{"compound": "ordered Al0.75In0.25N", "space_group": "P-43m, No. 215", "system": "neutral missing Al atom (v_Al), 32-atom host supercell", "method": "PBE", "net spin magnetic moment per cell [μ_B]": 3.001, "highest spin magnetic moment among all atomic sites [μ_B]": 0.406}
{"compound": "triclinic CaGe2O5", "system": "neutral missing Ge atom (v_Ge) (site 3 of 3), 32-atom host supercell", "method": "r2SCAN", "net spin magnetic moment per cell [μ_B]": 4, "highest spin magnetic moment among all atomic sites [μ_B]": 0.835}
{"compound": "Ge11Si", "space_group": "P3m1", "system": "neutral Ge vacancy (site 5 of 11), 48-atom cell", "method": "r2SCAN", "remark": "doubtful", "net spin magnetic moment per cell [μ_B]": 0.222, "highest spin magnetic moment among all atomic sites [μ_B]": 0.070}
{"compound": "gold(I) bromide", "space_group": "P4_2/ncm, No. 138", "system": "Se-for-Br substitution (Se_Br), (001)-oriented, in-plane biaxial strain of +1.2%, 1 of 16 sites doped", "method": "PBE+D3(BJ)", "remark": "doubtful: the moment doesn't fit the electron count, so bands are partly filled on this k-mesh", "net spin magnetic moment per cell [μ_B]": 0.778, "highest spin magnetic moment among all atomic sites [μ_B]": 0.280}
{"compound": "PbGeC2", "space_group": "P-4m2, No. 115", "system": "neutral interstitial H (H_i), 32-atom host supercell", "method": "PBEsol", "remark": "doubtful: the moment doesn't fit the electron count, so bands are partly filled on this k-mesh", "net spin magnetic moment per cell [μ_B]": 0.892, "highest spin magnetic moment among all atomic sites [μ_B]": 0.065}
{"compound": "GaAl2N3", "space_group": "Cm, No. 8", "system": "neutral missing N atom (v_N) (site 6 of 6), 24-atom host supercell", "method": "r²SCAN+D3(BJ)", "remark": "doubtful: the moment doesn't fit the electron count, so bands are partly filled on this k-mesh", "net spin magnetic moment per cell [μ_B]": 0.663, "highest spin magnetic moment among all atomic sites [μ_B]": 0.084}
{"compound": "ordered Sn0.5Si0.5O2", "space_group": "C222_1, No. 20", "system": "N-for-O substitution (N_O) (site 1 of 2), 1/16 substitution", "method": "PBEsol", "net spin magnetic moment per cell [μ_B]": 1, "highest spin magnetic moment among all atomic sites [μ_B]": 0.564}
{"compound": "In3GaSe2S2", "space_group": "P3m1, No. 156", "system": "Br-for-S substitution (Br_S) (site 2 of 2), 1/8 substitution", "method": "r²SCAN+rVV10", "remark": "doubtful: the moment doesn't fit the electron count, so bands are partly filled on this k-mesh", "net spin magnetic moment per cell [μ_B]": 0.778, "highest spin magnetic moment among all atomic sites [μ_B]": 0.049}
{"compound": "InAl4P3As2", "space_group": "Cm, No. 8", "system": "neutral missing P atom (v_P) (site 2 of 3), 30-atom host supercell", "method": "WC", "remark": "doubtful", "net spin magnetic moment per cell [μ_B]": 0.332, "highest spin magnetic moment among all atomic sites [μ_B]": 0.029}
{"compound": "Ga6P5As", "space_group": "R3, No. 146", "system": "Pb-for-Ga substitution (Pb_Ga) (site 3 of 4), 1/12 substitution", "method": "PW91", "remark": "doubtful", "net spin magnetic moment per cell [μ_B]": 0.183, "highest spin magnetic moment among all atomic sites [μ_B]": 0.035}
{"compound": "MgAl2O4", "space_group": "R3m", "system": "N substituting for O (site 2 of 4), 1 in 16", "method": "LDA", "net spin magnetic moment per cell [μ_B]": 1, "highest spin magnetic moment among all atomic sites [μ_B]": 0.254}
{"compound": "Ca3SiO", "space_group": "Imma", "system": "neutral Si vacancy, 30-atom cell", "method": "PBE", "net spin magnetic moment per cell [μ_B]": 0.000, "highest spin magnetic moment among all atomic sites [μ_B]": 0.000}
{"compound": "silicon diselenide", "space_group": "Ibam, No. 72", "system": "Cl-for-Se substitution (Cl_Se), dopant: Cl, 4.17%", "method": "PBE", "remark": "doubtful: the cell may not be fully relaxed", "net spin magnetic moment per cell [μ_B]": 0.330, "highest spin magnetic moment among all atomic sites [μ_B]": 0.042}
{"compound": "SnSi7", "space_group": "P-43m", "system": "neutral Sn vacancy, 64-atom cell", "method": "LDA", "remark": "doubtful", "net spin magnetic moment per cell [μ_B]": 0.496, "highest spin magnetic moment among all atomic sites [μ_B]": 0.070}
{"compound": "ordered Na0.75Li0.25I", "space_group": "P-43m, No. 215", "system": "neutral interstitial Cu (Cu_i), 32-atom host supercell", "method": "PBE", "net spin magnetic moment per cell [μ_B]": 1, "highest spin magnetic moment among all atomic sites [μ_B]": 0.179}
{"compound": "β-cristobalite silica", "space_group": "I-42d, No. 122", "system": "neutral missing Si atom (v_Si), 24-atom host supercell", "method": "r²SCAN+rVV10", "net spin magnetic moment per cell [μ_B]": 4, "highest spin magnetic moment among all atomic sites [μ_B]": 0.741}
{"compound": "BiSbSTe2", "system": "Sn-for-Bi substitution (Sn_Bi) in a sheet, 1/4 substitution", "method": "PBEsol", "remark": "doubtful: the moment doesn't fit the electron count, so bands are partly filled on this k-mesh", "net spin magnetic moment per cell [μ_B]": 0.532, "highest spin magnetic moment among all atomic sites [μ_B]": 0.094}
{"compound": "MgCdTi2O6", "space_group": "R3", "system": "neutral Ti vacancy (site 2 of 2), 40-atom cell", "method": "PBEsol", "net spin magnetic moment per cell [μ_B]": 4, "highest spin magnetic moment among all atomic sites [μ_B]": 0.541}
{"compound": "ordered Hf0.4Zr0.6O2", "space_group": "I4/mmm, No. 139", "system": "N-for-O substitution (N_O) (site 3 of 3), dopant: N, 10%", "method": "WC", "remark": "doubtful: the moment doesn't fit the electron count, so bands are partly filled on this k-mesh", "net spin magnetic moment per cell [μ_B]": 0.714, "highest spin magnetic moment among all atomic sites [μ_B]": 0.428}
{"compound": "ScInAl2O6", "space_group": "R3, No. 146", "system": "Sn-for-Al substitution (Sn_Al) (site 1 of 2), 1/8 substitution", "method": "PBE", "remark": "doubtful", "net spin magnetic moment per cell [μ_B]": 0.350, "highest spin magnetic moment among all atomic sites [μ_B]": 0.024}
{"compound": "HfO2", "space_group": "P42/nmc", "system": "F substituting for O, 25% F", "method": "PBE", "remark": "doubtful", "net spin magnetic moment per cell [μ_B]": 0.914, "highest spin magnetic moment among all atomic sites [μ_B]": 0.570}
{"compound": "In3AlS6", "space_group": "R3", "system": "Hg substituting for In (site 1 of 3), 1 in 9", "method": "LDA", "remark": "doubtful: the moment doesn't fit the electron count, so bands are partly filled on this k-mesh", "net spin magnetic moment per cell [μ_B]": 0.672, "highest spin magnetic moment among all atomic sites [μ_B]": 0.154}
{"compound": "HfTi2GeO8", "space_group": "Cmm2", "system": "neutral Ti vacancy (site 2 of 2), 24-atom cell", "method": "revPBE", "remark": "doubtful: the moment doesn't fit the electron count, so bands are partly filled on this k-mesh", "net spin magnetic moment per cell [μ_B]": 3.651, "highest spin magnetic moment among all atomic sites [μ_B]": 0.492}
{"compound": "MgZnSn4O10", "space_group": "Amm2, No. 38", "system": "In-for-Sn substitution (In_Sn) (site 1 of 2), 1/12 substitution", "method": "r2SCAN", "remark": "doubtful", "net spin magnetic moment per cell [μ_B]": 1}
{"compound": "GeSb2Se4", "system": "As-for-Se substitution (As_Se) (next to 3 Sb) in a sheet, +2.4% in-plane biaxial strain, 25% As doping", "method": "HSE06", "remark": "doubtful", "net spin magnetic moment per cell [μ_B]": 0.125, "highest spin magnetic moment among all atomic sites [μ_B]": 0.026}
{"compound": "manganese(II) oxide", "space_group": "R-3m, No. 166", "system": "neutral missing O atom (v_O), 28-atom host supercell", "method": "r2SCAN", "net spin magnetic moment per cell [μ_B]": 0.000, "highest spin magnetic moment among all atomic sites [μ_B]": 4.449}
{"compound": "ordered In0.4Ga0.6Sb", "space_group": "P1, No. 1", "system": "neutral missing Ga atom (v_Ga) (site 2 of 3), 30-atom host supercell", "method": "r²SCAN+D3(BJ)-ATM", "remark": "doubtful", "net spin magnetic moment per cell [μ_B]": 1, "highest spin magnetic moment among all atomic sites [μ_B]": 0.115}
{"compound": "ordered Ge1.5Si1.5N4", "space_group": "Pm, No. 6", "system": "In-for-Ge substitution (In_Ge) (site 2 of 3), 1/6 substitution", "method": "PBEsol", "remark": "doubtful: the moment doesn't fit the electron count, so bands are partly filled on this k-mesh", "net spin magnetic moment per cell [μ_B]": 0.676, "highest spin magnetic moment among all atomic sites [μ_B]": 0.163}
{"compound": "titanium trichloride", "system": "Pb-for-Ti substitution (Pb_Ti) in a sheet, dopant: Pb, 25%", "method": "PBE", "net spin magnetic moment per cell [μ_B]": 2, "highest spin magnetic moment among all atomic sites [μ_B]": 0.685}
{"compound": "rutile titanium dioxide", "system": "neutral missing Ti atom (v_Ti), 24-atom host supercell", "method": "revPBE", "net spin magnetic moment per cell [μ_B]": 3.969, "highest spin magnetic moment among all atomic sites [μ_B]": 0.748}
{"compound": "NaSnSb", "space_group": "P63mc", "system": "neutral Sn vacancy, 24-atom cell", "method": "r2SCAN", "remark": "doubtful: the moment doesn't fit the electron count, so bands are partly filled on this k-mesh", "net spin magnetic moment per cell [μ_B]": 0.776, "highest spin magnetic moment among all atomic sites [μ_B]": 0.110}
{"compound": "MgSc2GeO6", "space_group": "P21/c", "system": "P substituting for O (site 1 of 3), 1 in 24", "method": "r²SCAN+D3(BJ)", "net spin magnetic moment per cell [μ_B]": 1, "highest spin magnetic moment among all atomic sites [μ_B]": 0.328}